Simulation summary

HSE06 gives the (10-11) facet of Ag$_{2}$Ti (space group P6/mmm, no. 191) (4.5 Å film) (remark: doubtful: it includes the strain energy of another functional's geometry) a surface energy of 1.11 J/m².

optB88-vdW gives a 2D form of CaO$_{4}$Cl$_{2}$ an ionization potential of 5.20 eV.